AlCu4Zn (Amm2, No. 38), slab: large; DFT (r2SCAN) (remark: −1.16 eV on another face); ΔE(H*) − ΔE(CH3*) computed with r2SCAN: -0.94 eV